Calculated properties

surface step CH3C(C)CHC(CH3)CH2O* + O* → CH3C(C)CHC(CH3)CHO* + OH* on the (0001) face of ruthenium / harmonic transition-state theory on r2SCAN+rVV10//rev-vdW-DF2 (remark: the same calculation in rev-vdW-DF2 missed its lab check on barriers) / log10 of the forward rate constant in s⁻¹ (200 °C, per site at unit coverages): -5.1 / log10 of the forward rate constant in s⁻¹ (300 °C, per site at unit coverages): -1.8 / log10 of the forward rate constant in s⁻¹ (400 °C, per site at unit coverages): 0.5 / log10 of the backward rate constant in s⁻¹ (300 °C, per site at unit coverages): 0.3
Cl/Si0.5Ge0.5(100)-(2×1) at a coverage of 1 Cl per dimer atom, recoil ejection of SiCl from the surface, COM kick to SiCl along the outward normal, E_recoil = 7.69 eV, 3 Si-Ge bonds to slab, group's Si at depth 2.03 Å from topmost atom, A_cell = 1.22 nm², T = 0 K, one run / r2SCAN molecular dynamics / kinetic energy of the SiCl along the normal (at 12.38 fs): 6.56 eV / kinetic energy of the SiCl along the normal (at 24.25 fs): 4.62 eV / kinetic energy of the SiCl along the normal (at 37.85 fs): 3.06 eV / kinetic energy of the SiCl along the normal (at 54.86 fs): 2.27 eV / kinetic energy of the SiCl along the normal (at 74.87 fs): 1.85 eV / kinetic energy of the SiCl along the normal (at 98.87 fs): 1.47 eV